Calculated properties

According to TPSS, TiNi2Si6 (C2/m) has a DOS within ~0.4 eV of EF of 0.421 states/eV per atom.
According to r2SCAN+SOC, Zn substituting for Ga in ScAuGa (P-62m) (16.7% Zn) (remark: doubtful) has a DOS within ~0.4 eV of EF of 0.324 states/eV per atom.
At the r2SCAN+rVV10 level, the Mg_Co⁰ defect in MgVRuCo (F-43m) (32-atom cell) (remark: doubtful: the average over energy may be far from the value at the Fermi level itself, and can even change the other way) shows a DOS within ~0.4 eV of EF of 0.377 states/eV per atom.
At the optPBE-vdW level, Pb substituting for Ti in MgTi2O4 (I41/amd) (1 in 8) shows a DOS within ~0.4 eV of EF of 0.531 states/eV per atom, a spin polarization around the Fermi energy of 1.06 %, a M_tot per cell of 2.546 μB and a highest spin magnetic moment among all atomic sites of 0.507 μB.
According to HISS, the Mo_Ti defect in TiCu2Al4 (R3m) (1 in 4) has a DOS within ~0.4 eV of EF of 0.304 states/eV per atom.
At the HISS level, Y2ScNiZn2 (P2/m) shows a DOS within ~0.4 eV of EF of 0.505 states/eV per atom and a ΔE_mix vs. Cmmm Sc3NiZn2 and Cmmm Y3NiZn2 of 26.89 meV/atom.
According to r2SCAN+SOC, Pd15AgSn4 (P4/mmm) has a DOS within ~0.4 eV of EF of 0.596 states/eV per atom.
According to BLYP, MnPd6Ni (P4/mmm) has a DOS within ~0.4 eV of EF of 1.276 states/eV per atom, a spin polarization around the Fermi energy of -25.77 % and a highest spin magnetic moment among all atomic sites of 4.040 μB.
According to PBEsol, a neutral B interstitial in Zr4Zn3Al (P4/mmm) (32-atom cell) has a DOS within ~0.4 eV of EF of 0.671 states/eV per atom.
According to r2SCAN, a neutral N vacancy in Zr4InN2 (Cmcm) (28-atom cell) has a DOS within ~0.4 eV of EF of 0.445 states/eV per atom.
According to LDA, Pb3Si3C4Ge2 (Cm) has a DOS within ~0.4 eV of EF of 0.254 states/eV per atom.
At the PBEsol level, the Cd_In defect (site 2 of 2) in ZrPt12In3 (P4/mmm) (1 in 6) shows a DOS within ~0.4 eV of EF of 0.606 states/eV per atom.
According to optB86b-vdW, Ge2SiC (R3m) has a DOS within ~0.4 eV of EF of 0.145 states/eV per atom.
According to HSEsol, the v_V⁰ defect (site 1 of 5) in V11Mo (Immm) (24-atom cell) has a DOS within ~0.4 eV of EF of 1.079 states/eV per atom.
At the HSE06 level, a neutral Ga vacancy (5-fold site) in La2Pd4Ga3Si (C222) (30-atom cell) shows a DOS within ~0.4 eV of EF of 0.423 states/eV per atom.
According to PBEsol, Sr2FeMoO6 (I4/m) has a DOS within ~0.4 eV of EF of 0.206 states/eV per atom, a spin polarization around the Fermi energy of -79.54 % and a highest spin magnetic moment among all atomic sites of 3.607 μB.
According to optPBE-vdW, the C_i⁰ defect in Ni7B3 (P6_3mc) (40-atom cell) has a DOS within ~0.4 eV of EF of 0.525 states/eV per atom.
According to PBEsol, the V_Al⁰ defect (11-fold site) in CaPd4Al6 (P-6m2) (33-atom cell) has a DOS within ~0.4 eV of EF of 0.385 states/eV per atom.
According to HISS, La2Zn4SnGe3 (C222) has a DOS within ~0.4 eV of EF of 0.289 states/eV per atom.
At the r2SCAN+D3(BJ)-ATM level, the Sn_Al defect in Sr3TiAl2O9 (P-3m1) (1 in 6) shows a DOS within ~0.4 eV of EF of 0.496 states/eV per atom.
According to HSE06, Sr9YAg4Zn2 (Cm) (middle pair) has a DOS within ~0.4 eV of EF of 0.706 states/eV per atom.
According to PBEsol, the V_N⁰ defect (site 1 of 3) in Nb5MoC3N3 (P3m1) (48-atom cell) has a DOS within ~0.4 eV of EF of 0.384 states/eV per atom.
At the BEEF-vdW level, the Ga_Al defect in Ti3Cu4Al2 (P-3m1) (1 in 8) shows a DOS within ~0.4 eV of EF of 0.588 states/eV per atom, a spin polarization around the Fermi energy of 12.26 %, a M_tot per cell of 5.888 μB and a highest spin magnetic moment among all atomic sites of 0.628 μB.
According to HSE06, a neutral Sc-on-Ga antisite in Sc5Ga2Sn (Fmmm) (32-atom cell) has a DOS within ~0.4 eV of EF of 0.717 states/eV per atom.
According to r2SCAN, a neutral Ti vacancy in Ti2NbB4 (Immm) (35-atom cell) has a DOS within ~0.4 eV of EF of 0.341 states/eV per atom.
At the WC level, YSc2InN (P4/mmm) shows a DOS within ~0.4 eV of EF of 0.484 states/eV per atom.
According to rev-vdW-DF2, the In_Si defect (5-fold site) in Ca2Pt4GaSi3 (C222) (1 in 9) has a DOS within ~0.4 eV of EF of 0.427 states/eV per atom.
According to PBEsol, Fe substituting for Cu in Y4RuCu2Zn (R-3m) (1 in 8) has a DOS within ~0.4 eV of EF of 0.691 states/eV per atom.
According to r2SCAN, the Se_As defect (4-fold site) in Ca2AgCu4As3 (C222) (1 in 9) has a DOS within ~0.4 eV of EF of 0.277 states/eV per atom.
At the PBEsol level, GeSi11C2 (R3m) shows a DOS within ~0.4 eV of EF of 0.131 states/eV per atom.
At the HSE06 level, ReAu5 (Amm2) shows a DOS within ~0.4 eV of EF of 0.370 states/eV per atom, a spin polarization around the Fermi energy of -8.24 % and a highest spin magnetic moment among all atomic sites of 2.610 μB.
At the HSEsol level, the Se_Ag⁰ defect in AgSbSe3 (C2/m) (30-atom cell) shows a DOS within ~0.4 eV of EF of 0.349 states/eV per atom.